[RPBE//rev-vdW-DF2] the reaction CH3CH2OH* → CH3CHOH* + H* on Mo(110) precovered with 2.9 (CH3)3CN per nm², 1.75 nm² cell (remark: the reactant is unbound in this method, so this means little): activation barrier from the adsorbed reactant = 1.07 eV
[RPBE//rev-vdW-DF2] the reaction CH2CHCH2* → CH2CHCH* + H* on Rh(100): activation barrier from the adsorbed reactant = 0.48 eV
[rev-vdW-DF2] reaction Ti(CH3)2Cp2* → Ti(CH2)(CH3)Cp2* + H* on Si-terminated C54-TiSi2(111) precovered with 5.5 I per nm², slab area 1.82 × 10⁻¹⁴ cm² per cell (remark: this method missed its lab check on clean surfaces' barriers; the surface itself rearranges; the layer rearranges into a higher form than its reference, and a lower one may exist): activation barrier from the adsorbed reactant = 1.40 eV
[rev-vdW-DF2] reaction OH* → H* + O* on Ru/Si-terminated CsCl-type RuSi(110) precovered with 13.4 O per nm², slab area 0.97 × 10⁻¹⁴ cm² per cell (remark: this method missed its lab check on clean surfaces' barriers; the surface itself rearranges; the layer rearranges into a lower form than its reference; the layer has a lower arrangement that the search missed; the barrier may be too high, as the path starts above the reactants' lowest state; counts from the reactant's rearranged layer; the top may be too high, as its layer is in a higher form than the reactant's; may include a further rebuilding of the surface): activation barrier from the adsorbed reactant = 1.88 eV
[rev-vdW-DF2] decomposition of surface-bound CH₃CH₂I to surface-bound CH₂CH₂I and H on Ru(0001) with 4.9 coadsorbed I atoms per nm², slab area 1.02 × 10⁻¹⁴ cm² per cell (remark: this method missed its lab check on clean surfaces' barriers): activation barrier from the adsorbed reactant = 1.06 eV, energy of the transition state relative to the gas-phase reactant = 0.34 eV
[RPBE//rev-vdW-DF2] loss of one H atom from adsorbed CH₃CHCH to the surface, forming CH₂CHCH* and H*, on Si-terminated Mo₅Si₃(110) (remark: a much lower path may exist): activation barrier from the adsorbed reactant = 1.29 eV
[RPBE//rev-vdW-DF2] reaction Ni(CH2CHCH2)(Cp)* → Ni(cyclo[CCHCHCHCH])(CH2CHCH2)* + H* on Al/Ni-terminated NiAl(110) precovered with 22.4 Ni per nm², slab area 0.94 × 10⁻¹⁴ cm² per cell (remark: the surface itself rearranges; may include the slab's own magnetism; the program warned about an electronic state; an adsorbate's ring lies on the surface, and has nearly left its metal; an adsorbed state may be short-lived; the barrier may be too high, as the path starts above the reactants' lowest state; only an estimate, as no saddle converged): activation barrier from the adsorbed reactant = 1.43 eV
[RPBE//rev-vdW-DF2] surface step COOH* → CO* + OH* on aluminum/copper-terminated θ-CuAl₂(101) (remark: the saddle is mainly another motion than the bond's breaking): activation barrier from the adsorbed reactant = 0.60 eV
[RPBE//rev-vdW-DF2] step 1,3-cyclohexadiene* → cyclo[CH₂CHCHCHCHCH]* + H* on Ir(111) bearing a precoverage of 2.9 PF₃ per nm², 1.03 nm² cell, chd: 1,3-cyclohexadiene: activation barrier from the adsorbed reactant = 0.76 eV, energy of the transition state less that on the clean surface, both relative to the gas = 0.82 eV
[optB88-vdW//rev-vdW-DF2] fragmentation Ta(CH₃)(NH)Cl(a) → Ta(CH₃)Cl(a) + NH(a) on (101̄1)-oriented ε-TaN with nitrogen termination (remark: the same calculation in rev-vdW-DF2 missed its lab check; the saddle has no imaginary mode on a rigid slab): activation barrier from the adsorbed reactant = 0.94 eV
[RPBE//rev-vdW-DF2] dissociation of SiH₃OCH₃* into SiH₂OCH₃* and H* on the Si-terminated HfSi(210) surface (lattice parameters b < c < a): activation barrier from the adsorbed reactant = 0.16 eV, energy of the transition state relative to the gas-phase reactant = -0.58 eV
[r²SCAN+rVV10//rev-vdW-DF2] CH₃N(CH₃)CH₂CH₂NCH₂(a) → CH₃N(CH₃)CH₂CH₂N(a) + CH₂(a), CoSi₂(110), Co/Si termination (remark: the same calculation in rev-vdW-DF2 missed its lab check): activation barrier from the adsorbed reactant = 0.76 eV, energy of the transition state relative to the gas-phase reactant = -2.21 eV
[optB88-vdW//rev-vdW-DF2] reaction CoCp(CO)2* → Co(CO)2* + (Cp)* on Co/Si-terminated CoSi(100) precovered with 14.1 Si per nm², slab area 1.56 × 10⁻¹⁴ cm² per cell (remark: the same calculation in rev-vdW-DF2 missed its lab check on clean surfaces' barriers; the surface itself rearranges; the barrier may be too high, as the path starts above the reactants' lowest state; DFT didn't follow the whole path): activation barrier from the adsorbed reactant = 0.51 eV
[rev-vdW-DF2] the reaction CHCHCHCHC* → CHCHC* + C2H2* on Si-terminated ZrSi2(021) (axes c < a < b) (remark: this method missed its lab check): activation barrier from the adsorbed reactant = 0.67 eV
[RPBE//rev-vdW-DF2] CH₃CH₂I(a) → CH₂CH₂I(a) + H(a) on the Pt(111) facet (remark: further bonds break past the saddle): activation barrier from the adsorbed reactant = 0.34 eV, energy of the transition state relative to the gas-phase reactant = 0.18 eV
[rev-vdW-DF2] CH₃* → CH₂* + H* on the Mo/Si-terminated (110) surface of tetragonal MoSi₂ (remark: this method missed its lab check): activation barrier from the adsorbed reactant = 0.48 eV
[optB88-vdW//rev-vdW-DF2] surface reaction Al(C₂H₅)₃Cl* → Al(C₂H₅)₃* + Cl* over η2-CuAl(001) (Al/Cu termination, b < c < a setting) (remark: the same calculation in rev-vdW-DF2 missed its lab check; only an estimate, as no saddle converged): activation barrier from the adsorbed reactant = 0.78 eV
[rev-vdW-DF2] Mo(NH₃)Br₃* dissociation to MoBr₃* + NH₃* on β-Mo₂N(001) (Mo/N termination) (remark: this method missed its lab check; the barrier may be far too high, as the path may not begin at the reactant's lowest pose; a reactant or product has no intact minimum; further bonds break past the saddle): activation barrier from the adsorbed reactant = 0.36 eV
[RPBE//rev-vdW-DF2] reaction HfH(NH2)CpCl* → HfH(NH2)(Cp)* + Cl* on Hf/N-terminated HfN(100): activation barrier from the adsorbed reactant = 0.38 eV
[r²SCAN+rVV10//rev-vdW-DF2] dissociation of adsorbed RuF₃ into adsorbed RuF₂ and F on the Al/Ru-terminated RuAl(110) surface (remark: the same calculation in rev-vdW-DF2 missed its lab check; the energy of spin polarization is rev-vdW-DF2's; the slab's lower magnetic state isn't used; further bonds break past the saddle): activation barrier from the adsorbed reactant = 0.65 eV
[optB88-vdW//rev-vdW-DF2] reaction CH3NC* → CH3N* + C* on Sc/Si-terminated ScSi(010) (axes c < a < b) (remark: the same calculation in rev-vdW-DF2 missed its lab check): activation barrier from the adsorbed reactant = 1.15 eV
[optB88-vdW//rev-vdW-DF2] Pt(CH₂CHCH₂)₂(ads) → Pt(CH₂CHCH₂)(CH₂CHCH)(ads) + H(ads) on Si-terminated PtSi(011), axes b < a < c, at an Si precoverage of 15.8 nm⁻², slab area 1.58 × 10⁻¹⁴ cm² per cell (remark: the same calculation in rev-vdW-DF2 missed its lab check on clean surfaces' barriers; the surface itself rearranges; the layer rearranges into a higher form than its reference, and a lower one may exist; the search may have missed a lower arrangement of the layer): activation barrier from the adsorbed reactant = 1.34 eV, energy of the transition state relative to the gas-phase reactant = -1.81 eV
[rev-vdW-DF2] CH₃(ad) → CH₂(ad) + H(ad) on CoAl(110) (Al/Co-terminated) with CH₃ precoverage 7.7 nm⁻², slab area 0.91 × 10⁻¹⁴ cm² per cell (remark: this method missed its lab check on clean surfaces' barriers; the program warned about an electronic state): activation barrier from the adsorbed reactant = 0.50 eV
[r²SCAN+rVV10//rev-vdW-DF2] dissociation of adsorbed CH₃CH₂C into adsorbed CH₃CHC and H on the Si/Ti-terminated Ti₅Si₃(0001) surface (remark: the same calculation in rev-vdW-DF2 missed its lab check; run without spin, with rev-vdW-DF2's change with spin added; the program warned about an electronic state; the barrier may be too low, as DFT didn't follow the whole path): activation barrier from the adsorbed reactant = 0.87 eV